{"formula": "Sn-site Mg in free-standing 1T-SnS2 single layer", "xc": "r2SCAN+rVV10", "remark": "such values missed their lab check", "transition level above valence band (0/-2) [eV]": 1.41, "transition level below conduction band (0/-2) [eV]": 0.54, "transition level relative to the vacuum level (0/-2) [eV]": -5.70}
{"formula": "Na on Ta's site in amorphous Ru50Ta50", "case": "mean over sites", "xc": "PBEsol on r2SCAN geometries", "remark": "not checked against measurements; a learned potential made the glass; only 2 sites gave a value", "substitution energy (against bulk Na and bulk Ta) [eV]": 2.82}
{"formula": "dissociation of adsorbed CH3CH(CH2)NC(CH3)N into adsorbed CH3C(N)NCH(CH2)CH2 and H on the Al/Co-terminated CoAl(110) surface", "xc": "harmonic transition-state theory on RPBE//rev-vdW-DF2", "log10 of the forward rate constant in s⁻¹ (200 °C)": 0.6, "log10 of the forward rate constant in s⁻¹ (300 °C)": 2.8, "log10 of the forward rate constant in s⁻¹ (400 °C)": 4.3, "log10 of the backward rate constant in s⁻¹ (300 °C, per site at unit coverages)": 3.8}
{"formula": "a-In–Ga–Zn–O with cation ratio In:Ga:Zn = 1:3:2", "case": "O atom (neighbours Ga at 1.85 Å (which has 4 O), Ga at 1.86 Å (4 O), In at 2.15 Å (5 O)), non-defective cell, melt-quench realization 3, spectrum broadened by 1 eV, photon energies calibrated using the experimental ZnO peak", "xc": "r2SCAN with half a core hole", "remark": "such values missed their lab check; a learned potential made the glass", "onset of the O K-edge absorption (where the cross-section reaches 0.25 Mb) [eV]": 532.70, "centroid of the O K-edge absorption (over 528 to 548 eV) [eV]": 539.19, "peak energy of the O K-edge absorption (1st of 2 peaks) [eV]": 535.5, "peak energy of the O K-edge absorption (2nd of 2 peaks) [eV]": 538.1}